compound, symmetry, functional, formation energy [eV per atom]
Ba2HfIrO6, P63/mmc, r²SCAN, -2.75